gas-phase ligand-exchange reaction IrH3F3 + SiH4 → IrH4F2 + SiH3F by ωB97X-D3(BJ) (remark: a species has a lower, rearranged form; a species is a high-lying quartet, not what would really form) -> Ir-F distance (reacting bond in the first reactant) 1.91 Å, Ir-F Mayer bond order (reacting bond in the first reactant) 0.81, Hirshfeld charge on the Ir in the first reactant 0.54 e